r2SCAN on HSE06 geometries predicts that Al on Zr's site next to N on O's site in monoclinic ZrO2 (P21/c) (charge -1, spin 1/2, on the O site with 3 Zr at a mean 2.09 Å, about C1 symmetry, nucleus: O with 3 Zr at 2.05 to 2.16 Å, 2.82 Å from the atom with the most spin) (remark: this charge is never the stable one; in a test radical the isotropic part was over 25% off the all-electron value) has a ¹⁷O Fermi contact term of -12.7 MHz and a ¹⁷O anisotropic HFCC A_aniso (A∥ = A_iso + 2A_aniso) of -5.70 MHz.
HSE predicts that the scandium-tantalum pair (ScHf–TaHf) in monoclinic hafnia (P2₁/c) (charge -1, spin 1/2, about C1 symmetry, nucleus: O with 1 Hf at 2.01 Å, 1 Ta at 2.02 Å and 1 Sc at 2.15 Å, 2.02 Å from the atom with the most spin) has a ¹⁷O Fermi contact term of 4.69 MHz, a ¹⁷O anisotropic HFCC A_aniso (A∥ = A_iso + 2A_aniso) of -3.80 MHz, an e²qQ/h for ¹⁷O of -1.64 MHz, an asymmetry parameter η of 0.76, a Voronoi atomic spin population ρ of 0.039 electrons and a s-orbital spin population in the atom's PAW sphere of -0.001 electrons.